Calculated properties

Substitutional silicon on the aluminum site paired with substitutional sulfur on the nitrogen site in wurtzite AlN (in its lowest form at each charge) was studied in HSE06 (remark: the pair may not be bound; not checked against measurements), where its P_min (q = +2, EF at VBM), lowest principal value of the elastic dipole tensor Pij (P > 0 for expansion) equals 5.6 eV, its intermediate principal value of the elastic dipole tensor (positive = expansive) for charge state +2, Fermi level at the VBM equals 7.6 eV and its largest principal value of the elastic dipole tensor in charge state +2 with the Fermi level at the VBM (positive for lattice expansion) equals 23.1 eV. Within LAK on r2SCAN geometries, an O atom (bonded to 1 In, 1 Ga and 2 Zn; 3.15 Å from the defect) at interstitial H (charge -1; as H on metal; nearest metals In at 1.9 Å, In at 2.5 Å, In at 2.5 Å, Zn at 2.5 Å and Ga at 2.7 Å) in a-InGaZnO (In:Ga:Zn = 2:1:3) (remark: such values missed their lab check; a learned potential made the glass; usually not the lowest form at this charge) is found to have a ¹⁷O quadrupolar coupling constant C_Q of -2.11 MHz. Within r2SCAN, a P vacancy near the Al2O3/In-terminated InP(001) interface (4.9 Å into the InP from interface 2, the lower cation-terminated (001) face of InP against Al2O3, at a site bonded to 4 In) (remark: one site in one model; a metastable level in HSE06; the same calculation in HSE06 missed its lab check) is found to have a defect transition level (+3/+2) above EV of InP of 0.33 eV, a defect transition level (+1/0) above EV of InP of 0.81 eV and a defect transition level (0/-1) above EV of InP of 0.67 eV. Within r2SCAN+rVV10, the reaction BH3 → BH2* + H* (dissociative adsorption) on clean rhodium (111) surface (0.99 nm² cell) (remark: this method missed its lab check on barriers; a higher saddle may lie on the way; a lower path may exist; other bonds change too; r2SCAN+rVV10's magnetism here may be an artefact; the saddle covers only a later part of the step) is found to have an activation barrier relative to the adsorbed state of 0.08 eV and a saddle-point energy relative to the separated reactants of -2.88 eV. substitutional Si on an Hf site near the amorphous HfO2/amorphous In3GaZn2O8 interface (2.5 Å into the amorphous HfO2 from interface 1, at a site bonded to 8 O) was studied in HSE06 (remark: one site in one model), where its net spin magnetic moment in charge state +3 equals 1 Bohr magnetons, its length of the shortest bond formed by the Si atom, with O, charge state +3 equals 1.594 angstrom, its Q(Si) from IAO analysis, charge state +3 equals 1.68 e and its Hirshfeld spin on the main spin-bearing atom, O, q = +3 equals 0.49 Bohr magnetons. Within HSE06, near-interface O interstitial in SiO2/Si(001) (2.8 Å into the Si from interface 1, bonded to 2 Si at charge 0) (remark: one site in one model) is found to have a net spin magnetic moment in charge state 0 of 0.00 Bohr magnetons, a length of the shortest bond formed by the O atom, with Si, charge state 0 of 1.621 angstrom and a Q(O) from IAO analysis, charge state 0 of -0.91 e. Within ωB97M-V/C-PCM//B3LYP-D4, the aqueous reaction H3PO4 + Sc(OH)2(OScF2(H2O))(H2O) → ScF2(OP(O)(OH)2)(H2O) + Sc(OH)3(H2O) (undissociated molecules at 1 mol/L in pure water, no explicit solvent) (remark: checked against only a few measurements) is found to have a reaction free energy at 25 °C of -3.6 kJ mol⁻¹. Within r2SCAN+rVV10, CpCo(CO)2 adsorbed on bare Ti(0001) (coverage 0.84 per nm², intact) (remark: partly dissociated, with a bond stretched by over 18%; may include a change of the slab's magnetic state; the slab's magnetism is unchecked; the slab's magnetism is probably much exaggerated) is found to have an E_def(adsorbate) of 12.40 eV and an E_int between the deformed adsorbate and surface of -21.88 eV. Within r2SCAN with a full core hole, the O atom (of those within 4 Å) whose 1s level changes most at an O vacancy (charge 0) in Ga-Zn-O in the amorphous phase (Ga:Zn at. ratio 2:1) (remark: such values missed their lab check; a learned potential made the glass; some sites include a lasting rearrangement of the glass) is found to have an O K-edge onset (σ = 0.25 Mb, 1 eV broadening, calibrated to expt. ZnO peak, avg. of 32 sites) of 532.34 eV, a minimum O K-edge absorption onset over 32 sites (cross-section threshold 0.25 Mb, 1 eV broadening, calibrated to the measured ZnO peak) of 531.36 eV, a highest site-resolved O K-edge NEXAFS onset (32 sites, threshold of 0.25 Mb, spectra broadened by 1 eV and calibrated to the experimental peak of ZnO) of 533.18 eV, a 1σ(E_onset) for O K-edge absorption over 32 sites of 0.46 eV, a mean O K-edge onset energy of the 11 sites coordinated by 2 Ga and 1 Zn (at a cross section of 0.25 Mb, 1 eV broadening, aligned to the experimental ZnO peak) of 532.21 eV and a photon energy at which the O K-edge absorption cross-section rises to 0.25 Mb (mean of the 13 sites where the absorber is bonded to 3 Ga, 1 eV broadening, calibrated on the experimental ZnO peak) of 532.58 eV. A Zn atom (with a share of the trapped electrons; neighbours O at 1.89, 1.98 and 2.27 Å; nearest metal Ga at 2.33 Å; 1.76 Å from the defect) at an O vacancy with one H 3.9 Å away (charge -1; as H on metal; the missing O was bonded to 2 In and 1 Zn; the metals nearest to the vacant site are Ga at 1.1 Å, Zn at 1.8 Å, Zn at 2.0 Å, In at 3.3 Å and Zn at 3.4 Å) in a-InGaZnO (In:Ga:Zn = 3:1:1) was studied in r2SCAN (remark: not checked against measurements; a learned potential made the glass; it may ionize in a larger cell; metals trap two of the electrons, and in HSE06 such forms are almost never as stable as charge +1; without the cell's charged background, about 0.2 eV higher per unit of positive charge; with the core hole its sign may differ), where its Zn 1s XPS binding energy shift (initial-state approximation) referenced to the mean of all Zn sites in the defect-free film equals 0.74 eV and its initial-state ΔBE(Zn 1s) vs. the same atom without the defect equals 0.70 eV. Within PBEsol ΔSCF on r2SCAN+rVV10 geometries, a C atom (in a molecule with no bond to the surface; bonded to N and 2 C; C-N 1.35 Å, C-C 1.40 to 1.41 Å) of intact adsorbed benzotriazole on α-cristobalite SiO2(101) with 2.4 OSiMe3 and 2.4 OH per nm² (coverage 0.61 per nm²) (remark: not checked against measurements; one of several forms of this termination) is found to have a core-level C 1s binding-energy shift (relative to C bonded to N and 2 C in gaseous benzotriazole, 1.36, 1.39 and 1.41 Å from its heavy neighbours) of -0.84 eV. Within r2SCAN+rVV10, Al_5 cluster on monolayer MoTe2 (unreacted with the surface) (remark: this method missed its lab check) is found to have a heaped or upright minus flat-lying energy difference of -0.08 eV.